DFT results

Formula	Space group	Case	Functional	Calculated band gap [eV]
Y₆Zn₅Al(010) surface	Cmmm	22.5 Å slab	GGA-PBEsol	0.00
ordered Ta₀.₅Nb₀.₅Pd₂	Cmmm	-	DFT-LDA	0.00
CaF2-type CoSi₂	-	-	HSE	0.00
ordered Si₀.₅Sn₀.₅(10-10) surface	P-3m1	film thickness: 11.0 Å, termination: H	HSE	1.35
Rb₂MgZn₂Se₄	C2/m	-	WC	1.71
Ga₂Te₂S₃	C2/m	-	revM06	2.42
ordered FrBr₀.₄I₀.₆	C2/m	-	HSE	4.47
BaPd₂P₄(100) surface	I4/mmm	3.4 Å slab	r2SCAN+rVV10	0.00